Simulation summary

Ga3≡N• dangling bond near the SiO₂/polar GaN interfaces, 0.9 Å into the GaN from interface 2, the N face, (000-1), of GaN against SiO2, total charge 0, reaction: N• + H2 → N-H + H by r²SCAN (remark: one path at one site in one model; not checked against measurements) -> formation energy of the initial state from the neutral dangling bond and gas-phase H₂ -0.01 eV, energy of the final state with respect to the neutral dangling bond plus free H₂ -0.36 eV, asymptotic reaction energy (separated reactants to separated products) -0.25 eV